| Compound | System | Theory | Remark | Stable defect charge from VBM to CBM of amorphous In2O3 [e] |
|---|---|---|---|---|
| O vacancy decorated with H and F near the interface of amorphous HfO2 on amorphous In2O3 | 0.6 Å into the a-In2O3 from interface 1 | DFT (r2SCAN) | one site in one model; shallow levels aren't counted; its depth differs with its charge | 2 |